First-principles data

HSE06 run on O vacancy with 2 Y substituting for 2 neighboring Hf near the a-HfO2/a-InGaZnO4 interface, 0.0 Å into the amorphous HfO2 from interface 1 (remark: one site in one model; includes a wider rearrangement of the stack; a lower structure may be missing; a nearby site is lower; a lower state of another sort isn't counted; a hybrid's energy for a metal is a doubtful reference; not checked against measurements) finished: passivation reaction energy (negative if exothermic) exchanging atoms with hcp Y and hcp Hf (Fermi level at mid-gap of amorphous InGaZnO4) = 4.22 eV